First-principles data

Crystal	Space group	Case	Method	Remark	Mean electron effective mass [electron masses]
LiNbO3-type zinc metastannate	R3c	+3.6% strain along the [1$\bar{1}$00] axis, no transverse cell relaxation	WC	-	0.17
K2TeBr4I2	C2/m	-2% biaxial strain in the (010) plane	hybrid DFT (HSE06)	-	0.59
tetragonal CdSc$_2$O$_4$	P$\bar{4}$2m	-	rSCAN	-	0.48
monoclinic NaSr$_2$Fe$_2$N$_3$	C2/c	-1.5% axial strain in the [100] direction	DFT (PBEsol)	doubtful: the gap is so narrow that the bands may be inverted	2.53
In4SiO8	C2/m	-	DFT (r2SCAN)	-	0.25
In2Si2O7	Fd-3m	+2% biaxial strain in the (001) plane	DFT (r2SCAN)	-	0.29
trigonal CdBe$_7$S$_5$Se$_3$	P3m1	-	r²SCAN+rVV10	-	0.53
orthorhombic LaAuO$_3$	Ama2	-	optB88-vdW	doubtful	2.90
ilmenite-type lithium niobate	R$\bar{3}$	+2.25% axial strain in the [1$\bar{1}$00] direction	GLLB-SC	doubtful	2.83
C30H18	P21/c	at 2 GPa	MS1	-	1.84
monoclinic SnTeS$_4$	P2/m	-	rev-vdW-DF2	-	0.37
Al5Ga3N8	C222	+0.75% uniaxial strain along [100]	DFT (r2SCAN)	-	0.35